DFT results

polar o-phase (Pca21) HfO2 (011) film with 8 layers of metal ions and vacuum on both sides, polar axis [001], adsorbed species: OH⁻ (positive face) and H⁺ (negative face), 2 each per 37 Å² | r2SCAN on r2SCAN+rVV10 geometries (remark: not checked against measurements; includes the effect of the field from its faces' net charge; it may have no barrier to the lower form; only metastable) | surface excess energy per unit area relative to the parent crystal and gaseous H2O at 0 K, averaged over both sides: 1.145 J m⁻² | ΔE vs. bulk m-phase (P21/c) and free H2O at 0 K: 393.3 meV per cation